1. cubic Ba₂TiSnS₆ (Fm3̄m, cubic): DFT (PBEsol) density of states N(E) averaged over approximately EF ± 0.2 eV 0.210 states/eV per atom, polycrystalline shear modulus in the Voigt-Reuss-Hill approximation 34.92 GPa, Young's modulus (Voigt–Reuss–Hill average) 90.04 GPa, c11 121.6 GPa, c12 45.92 GPa, c44 33.09 GPa
2. rhombohedral BaRuAs₂ (R3̄m, rhombohedral): N12 density of states N(E) averaged over approximately EF ± 0.2 eV 0.504 states/eV per atom
3. rhombohedral Ca₂CoPt₃ (R3̄m, rhombohedral): DFT (PBEsol) (remark: not the ground state) density of states N(E) averaged over approximately EF ± 0.2 eV 0.920 states/eV per atom, spin polarisation of the electronic states near the Fermi level -23.09 %, polycrystalline shear modulus in the Voigt-Reuss-Hill approximation 61.89 GPa, Young's modulus (Voigt–Reuss–Hill average) 160.1 GPa, c11 230.7 GPa, c12 79.32 GPa
4. Pt5Cd (P4/mmm): hybrid DFT (HSE06) density of states N(E) averaged over approximately EF ± 0.2 eV 0.770 states/eV per atom